According to r2SCAN50, stannite HgCu₂SiTe₄ (ε_[100] = -2%, uniaxial) has a computed smallest direct gap of 2.988 eV.